First-principles data

B3LYP run on K₃NaSn₃Se₈ (No. 125), on the r2SCAN+rVV10 structure finished: computed min. direct gap = 2.70 eV